Computed values

Q: What does r2SCAN with the RPA's correction give for a neutral zinc vacancy in cubic spinel ZnGa₂O₄?
A: The formation energy of a neutral Zn vacancy including the random phase approximation correction is 7.96 eV.

Q: What does r2SCAN with the RPA's correction give for a neutral zinc vacancy in Zn₂GeSiP₄ [I4̄, No. 82]?
A: The formation energy of a neutral Zn vacancy including the random phase approximation correction is 3.60 eV.